{"formula": "amorphous Al2O3 with 7.2 OH per nm²", "case": "reaction O-H* + MoO2Cl2 → O-MoO2Cl* + HCl at a full inhibitor layer of tris(dimethylamino)(methyl)silane (bound by SiMe(NMe2)3 + H* → SiC5H15N2* + C2H7N; 1.8 per nm²), less one molecule per cell,, 1.11 nm² cell", "xc": "optB88-vdW//r2SCAN+rVV10", "remark": "not checked against measurements; one patch of a glass that a learned potential made; other bonds change too; the slab has a lower form", "saddle-point energy relative to the isolated reactants [eV]": -1.06, "ETS − EIS, with the adsorbed state as initial state (IS) [eV]": 0.42, "E(adsorbed products) − E(separated reactants) [eV]": -1.64, "energy of the separated products relative to the separated reactants [eV]": -0.82}
{"formula": "methylated a-SiO₂ representing SiOCH, with surface densities of 2.8 nm⁻² for Si-CH₃ and 1.4 nm⁻² for OH", "case": "reaction O-H* + MoCl5 → O-MoCl4* + HCl at a full inhibitor layer of bis(dimethylamino)dimethylsilane (bound by SiMe2(NMe2)2 + H* → SiC4H12N* + C2H7N; 0.7 per nm²), surface cell area 1.45 nm²", "xc": "r2SCAN+rVV10", "remark": "not checked against measurements; its electronic state is in doubt; one patch of a glass that a learned potential made; the slab may have a lower form", "saddle-point energy relative to the isolated reactants [eV]": 1.52, "shift of the transition-state energy by the inhibitor, inhibited less uninhibited surface, each at its best site [eV]": 1.67}
{"formula": "bare Cu(111)", "case": "reaction [I]* + Hf(NMe2)4 → NMe2* + [I]Hf(NMe2)3 (Hf(NMe2)4 = tetrakis(dimethylamido)hafnium) at a full inhibitor layer of iodoethane (bound by EtI → C2H5* + I*; 2.7 per nm²), less one molecule per cell,, 1.48 nm² cell", "xc": "r2SCAN+rVV10", "remark": "not checked against measurements", "saddle-point energy relative to the isolated reactants [eV]": 0.14, "ETS − EIS, with the adsorbed state as initial state (IS) [eV]": 1.24, "E(adsorbed products) − E(separated reactants) [eV]": -0.32, "energy of the separated products relative to the separated reactants [eV]": 0.61}
{"formula": "a-HfO₂ with an OH site density of 6.7 sites/nm²", "case": "reaction HfCl4 → HfCl3* + Cl* at a full inhibitor layer of acetic acid (bound by AcOH + OH* → C2H3O2* + H2O; 6.7 per nm²), surface cell area 1.19 nm²", "xc": "r2SCAN+rVV10", "remark": "not checked against measurements; from a constrained structure, not a true saddle; one patch of a glass that a learned potential made; other bonds change too", "saddle-point energy relative to the isolated reactants [eV]": 2.59, "ETS − EIS, with the adsorbed state as initial state (IS) [eV]": 4.16, "shift of the transition-state energy by the inhibitor, inhibited less uninhibited surface, each at its best site [eV]": 4.87}
{"formula": "Ru(0001) with 1 ML of H in fcc hollow sites", "case": "reaction HfCp(NMe2)3 → Hf(NMe2)3* + C5H5* (HfCp(NMe2)3 = (cyclopentadienyl)tris(dimethylamido)hafnium), surface cell area 1.01 nm²", "xc": "RPBE//r2SCAN+rVV10", "remark": "r2SCAN+rVV10 missed its lab check on barriers; crowded by its periodic images", "saddle-point energy relative to the isolated reactants [eV]": 3.53}
{"formula": "pristine W(110)", "case": "reaction Mo(NtBu)2(NMe2)2 → Mo(NtBu)(NMe2)2* + NtBu* (Mo(NtBu)2(NMe2)2 = bis(tert-butylimido)bis(dimethylamido)molybdenum) at a full inhibitor layer of 3-hexyne (bound by hexyne → C6H9* + ½ H2; 3.4 per nm²), surface cell area 1.48 nm²", "xc": "r2SCAN+rVV10", "remark": "not checked against measurements; from a constrained structure, not a true saddle; its electronic state is in doubt", "saddle-point energy relative to the isolated reactants [eV]": 6.89, "ETS − EIS, with the adsorbed state as initial state (IS) [eV]": 7.75, "shift of the transition-state energy by the inhibitor, inhibited less uninhibited surface, each at its best site [eV]": 12.07}
{"formula": "amorphous Si₃N₄ surface with 4.3 NH₂ nm⁻² and 4.3 NH nm⁻²", "case": "reaction Co(CO)3(NO) → Co(CO)2(NO)* + CO, surface cell area 1.16 nm²", "xc": "r2SCAN+rVV10", "remark": "this method missed its lab check on barriers; its edge-sharing tetrahedra may be unusually reactive; one patch of a glass that a learned potential made; the slab has a lower form", "saddle-point energy relative to the isolated reactants [eV]": 0.57}